{"formula": "SiO2(101) (α-cristobalite, 4.9 single silanols/nm²)", "case": "band of the torsion of OH bonded to Hf (one mode per cell) at the reacting site before the step Hf-O-H* + AlMe3 → Hf-O-AlMe2* + CH4 (earlier: HfCl4 binds at O-H and loses Cl as HCl, then H2O replaces the grafted group's Cl with OH, releasing HCl (three times)), 1.6 nm² supercell", "xc": "r2SCAN+rVV10", "remark": "not checked against measurements; less sure, as it couples to atoms that were held", "IR intensity per cell with the field normal to the surface [km/mol]": 24}
{"formula": "otherwise clean Si(001) (2 × 1), top layer Ge", "case": "band of the Si-H stretch of SiH bonded to two Ge and Si (one mode per cell) at the reacting site after the step SiH2* → SiH* + H* (bridging neighbouring atoms of two dimers in one row (Ge and Ge)), 2.4 nm² supercell", "xc": "r2SCAN+rVV10", "remark": "not checked against measurements; the product may have lower forms", "IR intensity per cell with the field normal to the surface [km/mol]": 2.1}